Simulation summary

Crystal  Symmetry  Functional  Result
CrNa4O6Sb  C2, #5  derived from displacements and Berry phases for the dielectric response (r2SCAN+U)  mean wavenumber of the polar vibrational modes 236 cm-1
cadmium aluminate (1 0 1)  Pnma, #62  r²SCAN  surface energy 1.56 J/m2